First-principles data

DFT-PBEsol run on LaB₆ in Pm3̄m, #221 finished: density of states within about 0.4 eV of the Fermi level = 0.126 states/eV per atom
PW91 run on B2 AlCo in Pm3̄m, #221 (remark: doubtful) finished: density of states within about 0.4 eV of the Fermi level = 0.419 states/eV per atom
DFT-PBEsol run on Zn₂AgAuMg₂ in P6̄m2, #187, Zn-site Cd (next to 3 Au), substitution level 1/12 finished: density of states within about 0.4 eV of the Fermi level = 0.255 states/eV per atom
rSCAN run on Fe₄TaCa in F4̄3m, #216 finished: density of states within about 0.4 eV of the Fermi level = 0.491 states/eV per atom, spin polarisation near the Fermi level = -13.56 %, largest spin moment on one atom = 2.262 μB
DFT-PBEsol run on RbAu4In6 in P-6m2 (remark: doubtful) finished: density of states within about 0.4 eV of the Fermi level = 0.312 states/eV per atom
DFT (LDA) run on MoN in P63/mmc, neutral O interstitial, 32-atom cell finished: density of states within about 0.4 eV of the Fermi level = 0.414 states/eV per atom
DFT-PBEsol run on Pb₃Si₅ in Pmm2, #25, Si-site B (site 2 of 5), substitution level 1/20 finished: density of states within about 0.4 eV of the Fermi level = 0.281 states/eV per atom
DFT-PBEsol run on Ni₆FeMn in Fm3̄m, #225, neutral Ni-on-Fe antisite defect, periodic cell with 32 atoms finished: density of states within about 0.4 eV of the Fermi level = 0.970 states/eV per atom, spin polarisation near the Fermi level = -32.99 %, net spin moment of the cell = 37.23 μB, largest spin moment on one atom = 3.073 μB
DFT (LDA) run on CrZr₄N₅ in Immm, #71, neutral missing Zr atom (site 2 of 2), periodic cell with 30 atoms (remark: doubtful: the run may have ended in a false, metastable or unconverged electronic or spin state) finished: density of states within about 0.4 eV of the Fermi level = 0.620 states/eV per atom, net spin moment of the cell = 0.000 μB, largest spin moment on one atom = 0.000 μB
DFT-r2SCAN run on ordered W₀.₇₅Mo₀.₂₅Si₂ in Cmmm, #65 finished: density of states within about 0.4 eV of the Fermi level = 0.098 states/eV per atom
DFT-PBE run on Pt4Se5Te3 in P3m1 finished: density of states within about 0.4 eV of the Fermi level = 0.334 states/eV per atom
DFT-r2SCAN run on AlFeLuO₄ in Cm, #8 (remark: doubtful) finished: density of states within about 0.4 eV of the Fermi level = 0.255 states/eV per atom, spin polarisation near the Fermi level = -99.41 %